Simulation summary

Within r2SCAN molecular dynamics, the recoil ejection of HfF from the surface of F-modified hydroxylated m-HfO2(-111) (2.3 terminal + 2.3 bridging OH/nm², 3.1 OH/nm² replaced by F) (E_recoil = 22.6 eV applied to HfF as a whole along the outward surface normal, 5 Hf-O and 1 Hf-F surface bonds, Hf 1.85 Å below the topmost atom, 1.31 nm² cell, 0 K, single trajectory, desorbing fragment = kicked atoms and any ligands dragged along, minus those lost) (remark: may be off, as the trajectory didn't conserve energy well) is found to have a Δz(t = 11.8 fs) of the outgoing fragment of 0.55 Å, a Δz(t = 22.3 fs) of the outgoing fragment of 1.01 Å, a Δz(t = 35.8 fs) of the outgoing fragment of 1.55 Å, a Δz(t = 49.3 fs) of the outgoing fragment of 2.03 Å, a Δz(t = 65.8 fs) of the outgoing fragment of 2.53 Å and a Δz(t = 86.8 fs) of the outgoing fragment of 3.03 Å.